Simulation summary

| crystal | symmetry | functional | remark | SrAl2O4–BaAl2O4 mixing energy (C2 endmembers as reference) [meV/atom] |
|---|---|---|---|---|
| ordered Ba0.5Sr0.5Al2O4 | P1 | DFT (PBEsol) | doubtful: the cell and its end members may not have kept one structure | 3.682 |